Computed values

Task: estimate the revPBE+D3(BJ) result for anatase-type SnO2 in I41/amd (-1.2% biaxial strain in the (001) plane) (remark: without LO-TO splitting).
Answer: top optical phonon 744 cm⁻¹
Experimentally, unstrained SnO2 (rutile, P42/mnm) has a highest zone-centre phonon of 782 cm⁻¹ (single crystal, B2g, Raman active).